Computed values

DFT-r2SCAN predicts that ZrHf3CN3 (#221) has a N 2p PDOS per atom integrated over occupied states of 4.1 and an occupied N 2p band center relative to the Fermi level of -5.54 eV.
DFT-r2SCAN gives Mn5VTa6 (#65) a Ta 5d PDOS per atom integrated over occupied states of 4.0, an occupied Ta 5d band center relative to the Fermi level of -2.60 eV, a V 3d PDOS per atom integrated over occupied states of 4.0, an occupied V 3d band center relative to the Fermi level of -1.57 eV, a Mn 3d PDOS per atom integrated over occupied states of 6.0 and an occupied Mn 3d band center relative to the Fermi level of -1.82 eV.
DFT-r2SCAN predicts that rutile-type PdF2 (P42/mnm) has a Pd 4d PDOS per atom integrated over occupied states of 8.3, an occupied Pd 4d band centre relative to the VBM of -1.92 eV, a F 2p PDOS per atom integrated over occupied states of 5.6 and an occupied F 2p band centre relative to the VBM of -4.47 eV.
DFT-r2SCAN predicts that Pd8Ge2S (#12) has a S 3p PDOS per atom integrated over occupied states of 4.4 and an occupied S 3p band center relative to the Fermi level of -5.84 eV.
DFT-r2SCAN gives HfScGe4 (#38) a Ge 4p PDOS per atom integrated over occupied states of 2.8 and an occupied Ge 4p band center relative to the Fermi level of -3.44 eV.
DFT-r2SCAN predicts that Sc6Mg2CO (Fm-3m) has a Sc 3d PDOS per atom integrated over occupied states of 1.9, an occupied Sc 3d band center relative to the Fermi level of -1.24 eV, a C 2p PDOS per atom integrated over occupied states of 3.6, an occupied C 2p band center relative to the Fermi level of -2.72 eV, an O 2p PDOS per atom integrated over occupied states of 5.0 and an occupied O 2p band center relative to the Fermi level of -6.19 eV.
r2SCAN+rVV10 predicts that CoCa2Si (#42) has a Co 3d PDOS per atom integrated over occupied states of 8.1, an occupied Co 3d band center relative to the Fermi level of -1.59 eV, a Si 3p PDOS per atom integrated over occupied states of 3.6 and an occupied Si 3p band center relative to the Fermi level of -2.74 eV.
DFT-r2SCAN predicts that Hf3Co8Pd (R3m) has a Hf 5d PDOS per atom integrated over occupied states of 3.2, an occupied Hf 5d band center relative to the Fermi level of -2.84 eV, a Co 3d PDOS per atom integrated over occupied states of 7.8, an occupied Co 3d band center relative to the Fermi level of -2.66 eV, a Pd 4d PDOS per atom integrated over occupied states of 9.3 and an occupied Pd 4d band center relative to the Fermi level of -3.45 eV.
r2SCAN+rVV10 predicts that C14H24Cl2N4O10 (#2) has a N 2p PDOS per atom integrated over occupied states of 3.6, an occupied N 2p band centre relative to the VBM of -4.91 eV, a Cl 3p PDOS per atom integrated over occupied states of 1.4 and an occupied Cl 3p band centre relative to the VBM of -7.24 eV.
DFT-r2SCAN gives fluorite EuF2 a Eu 5d PDOS per atom integrated over occupied states of 0.6, an occupied Eu 5d band centre relative to the VBM of -8.30 eV, a Eu 4f PDOS per atom integrated over occupied states of 7.0, an occupied Eu 4f band centre relative to the VBM of -0.15 eV, a F 2p PDOS per atom integrated over occupied states of 5.5 and an occupied F 2p band centre relative to the VBM of -7.88 eV.
r2SCAN+rVV10 predicts that C9H15NO7 (#4) has a C 2p PDOS per atom integrated over occupied states of 2.7, an occupied C 2p band centre relative to the VBM of -5.14 eV, a H 1s PDOS per atom integrated over occupied states of 0.5, an occupied H 1s band centre relative to the VBM of -6.58 eV, an O 2p PDOS per atom integrated over occupied states of 4.6 and an occupied O 2p band centre relative to the VBM of -4.37 eV.
r2SCAN+rVV10 gives BiCO3 (#166) a Bi 6s PDOS per atom integrated over occupied states of 1.9, an occupied Bi 6s band centre relative to the VBM of -9.61 eV, a Bi 6p PDOS per atom integrated over occupied states of 1.8, an occupied Bi 6p band centre relative to the VBM of -2.81 eV, a C 2p PDOS per atom integrated over occupied states of 1.4 and an occupied C 2p band centre relative to the VBM of -7.10 eV.
DFT-r2SCAN predicts that K2ZnS2O8 (#14) has a K 3p PDOS per atom integrated over occupied states of 6.0, an occupied K 3p band centre relative to the VBM of -10.93 eV, a Zn 3d PDOS per atom integrated over occupied states of 10, an occupied Zn 3d band centre relative to the VBM of -4.04 eV, a S 3p PDOS per atom integrated over occupied states of 1.2 and an occupied S 3p band centre relative to the VBM of -5.97 eV.
DFT-r2SCAN gives NiPd2Si (#63) a Pd 4d PDOS per atom integrated over occupied states of 9.3, an occupied Pd 4d band center relative to the Fermi level of -3.62 eV, a Ni 3d PDOS per atom integrated over occupied states of 8.9, an occupied Ni 3d band center relative to the Fermi level of -1.54 eV, a Si 3p PDOS per atom integrated over occupied states of 2.8 and an occupied Si 3p band center relative to the Fermi level of -4.95 eV.
r2SCAN+U predicts that NpNaCsF6 (#163) has a F 2p PDOS per atom integrated over occupied states of 5.6 and an occupied F 2p band centre relative to the VBM of -3.53 eV.
DFT-r2SCAN gives Au3Mg5Sr (#63) an Au 5d PDOS per atom integrated over occupied states of 9.8 and an occupied Au 5d band center relative to the Fermi level of -5.01 eV.
r2SCAN+rVV10 gives CsSbBr6 (#12) a Cs 5p PDOS per atom integrated over occupied states of 6.0, an occupied Cs 5p band centre relative to the VBM of -6.70 eV, a Sb 5s PDOS per atom integrated over occupied states of 1.4, an occupied Sb 5s band centre relative to the VBM of -9.86 eV, a Sb 5p PDOS per atom integrated over occupied states of 2.4 and a Br 4p PDOS per atom integrated over occupied states of 5.3.
DFT-r2SCAN predicts that Au3Rb5Cs2O2 (#139) has an O 2p PDOS per atom integrated over occupied states of 5.4 and an occupied O 2p band centre relative to the VBM of -0.47 eV.
r2SCAN+rVV10 predicts that Ge2Br3F (#12) has a F 2p PDOS per atom integrated over occupied states of 5.6 and an occupied F 2p band centre relative to the VBM of -4.80 eV.
DFT-r2SCAN predicts that In2Sc6ON (#225) has a Sc 3d PDOS per atom integrated over occupied states of 1.8, an occupied Sc 3d band center relative to the Fermi level of -2.24 eV, an In 5s PDOS per atom integrated over occupied states of 1.2, an occupied In 5s band center relative to the Fermi level of -6.52 eV, an In 5p PDOS per atom integrated over occupied states of 2.9 and an occupied In 5p band center relative to the Fermi level of -2.29 eV.
DFT-r2SCAN predicts that Pt8Rh2Hf (#12) has a Hf 5d PDOS per atom integrated over occupied states of 2.9, an occupied Hf 5d band center relative to the Fermi level of -3.86 eV, a Rh 4d PDOS per atom integrated over occupied states of 8.2, an occupied Rh 4d band center relative to the Fermi level of -2.59 eV, a Pt 5d PDOS per atom integrated over occupied states of 8.9 and an occupied Pt 5d band center relative to the Fermi level of -3.55 eV.
r2SCAN+U predicts that NiLa2TlO6 (#14) has a Tl 6s PDOS per atom integrated over occupied states of 0.7, an occupied Tl 6s band centre relative to the VBM of -6.27 eV, a Tl 6p PDOS per atom integrated over occupied states of 0.7, an occupied Tl 6p band centre relative to the VBM of -3.56 eV, a La 5d PDOS per atom integrated over occupied states of 1.1 and an occupied La 5d band centre relative to the VBM of -3.03 eV.
DFT-r2SCAN predicts that SnCo3B (#221) has a Co 3d PDOS per atom integrated over occupied states of 7.9, an occupied Co 3d band center relative to the Fermi level of -2.31 eV, a Sn 5s PDOS per atom integrated over occupied states of 1.4, an occupied Sn 5s band center relative to the Fermi level of -8.58 eV, a Sn 5p PDOS per atom integrated over occupied states of 2.8 and an occupied Sn 5p band center relative to the Fermi level of -4.31 eV.
r2SCAN+U gives Fe10OF19 (#38) a Fe 3d PDOS per atom integrated over occupied states of 6.1, an occupied Fe 3d band centre relative to the VBM of -3.77 eV, an O 2p PDOS per atom integrated over occupied states of 5.2, an occupied O 2p band centre relative to the VBM of -3.58 eV, a F 2p PDOS per atom integrated over occupied states of 5.7 and an occupied F 2p band centre relative to the VBM of -5.74 eV.
DFT-r2SCAN gives Zr2Ni2As3 (C2/m) a Zr 4d PDOS per atom integrated over occupied states of 3.1, an occupied Zr 4d band center relative to the Fermi level of -2.87 eV, a Ni 3d PDOS per atom integrated over occupied states of 8.9, an occupied Ni 3d band center relative to the Fermi level of -2.12 eV, an As 4s PDOS per atom integrated over occupied states of 1.6 and an occupied As 4s band center relative to the Fermi level of -11.93 eV.
DFT-r2SCAN gives RbHfF5 (Cmce) a Rb 4p PDOS per atom integrated over occupied states of 6.0, an occupied Rb 4p band centre relative to the VBM of -6.61 eV, a Hf 5d PDOS per atom integrated over occupied states of 1.4, an occupied Hf 5d band centre relative to the VBM of -2.79 eV, a F 2p PDOS per atom integrated over occupied states of 5.6 and an occupied F 2p band centre relative to the VBM of -1.45 eV.
DFT-r2SCAN gives Ca4AsNSe (#107) a Se 4p PDOS per atom integrated over occupied states of 5.4 and an occupied Se 4p band centre relative to the VBM of -3.11 eV.
DFT-r2SCAN predicts that RhThH6 (#166) has a H 1s PDOS per atom integrated over occupied states of 1.1 and an occupied H 1s band center relative to the Fermi level of -6.02 eV.
DFT-r2SCAN predicts that AuPtSc2 (#123) has a Sc 3d PDOS per atom integrated over occupied states of 1.8, an occupied Sc 3d band center relative to the Fermi level of -2.77 eV, a Pt 5d PDOS per atom integrated over occupied states of 9.0, an occupied Pt 5d band center relative to the Fermi level of -3.83 eV, an Au 5d PDOS per atom integrated over occupied states of 9.6 and an occupied Au 5d band center relative to the Fermi level of -5.17 eV.
DFT-r2SCAN gives Na3BiSiO7C (#11) a Bi 6s PDOS per atom integrated over occupied states of 1.8, an occupied Bi 6s band centre relative to the VBM of -8.27 eV, a Bi 6p PDOS per atom integrated over occupied states of 1.3, an occupied Bi 6p band centre relative to the VBM of -4.35 eV, a Si 3p PDOS per atom integrated over occupied states of 0.9 and an occupied Si 3p band centre relative to the VBM of -4.41 eV.
r2SCAN+rVV10 gives Y6As3TeSe2 (#12) an Y 4d PDOS per atom integrated over occupied states of 2.1, an As 4s PDOS per atom integrated over occupied states of 1.5, an occupied As 4s band center relative to the Fermi level of -11.49 eV, an As 4p PDOS per atom integrated over occupied states of 3.9, an occupied As 4p band center relative to the Fermi level of -3.38 eV and a Te 5s PDOS per atom integrated over occupied states of 1.6.
DFT-r2SCAN predicts that Al2ZnAu8 (#12) has an Au 5d PDOS per atom integrated over occupied states of 9.7, an occupied Au 5d band center relative to the Fermi level of -4.98 eV, a Zn 3d PDOS per atom integrated over occupied states of 10, an occupied Zn 3d band center relative to the Fermi level of -7.58 eV, an Al 3p PDOS per atom integrated over occupied states of 2.5 and an occupied Al 3p band center relative to the Fermi level of -4.71 eV.